Calculated properties

| Compound | Case | Functional | Remark | Stable charge across the gap of InAs [e] |
|---|---|---|---|---|
| As-on-In defect near the interface of HfO2 on an In-terminated InAs(001) substrate | 0.1 Å into the amorphous HfO2 from interface 2, the lower cation-terminated (001) face of InAs against HfO2, at a site bonded to 2 As + 3 O | r2SCAN meta-GGA | one site in one model; shallow levels aren't counted; includes a wider rearrangement of the stack | 0.00 |